clean Si(001)-2×1, strained by −3.0% in its plane, neutral N atom on Si's site, 2.22 nm² cell by r²SCAN+rVV10 -> average length of the N–host bonds in the ninth atomic layer 1.83 Å
adsorbate-free Sb-terminated Si(001) surface with 2×1 periodicity, reaction N (adatom) + Sb (top layer) → N (top layer) + Sb (adatom) (incorporation of an adatom), slab model with a 2.36 nm² lateral cell by r²SCAN+rVV10 (remark: includes a rearrangement of the surface) -> avg. N-host bond distance (top-layer site) 1.88 Å